First-principles data

Calculations on a film, in (111) orientation, of Al3 Ti1 (~11 Å thick, outermost Al replaced by Co) with DFT (PBEsol) yield a N(E) within ~0.2 eV of EF of 0.875 states/eV per atom.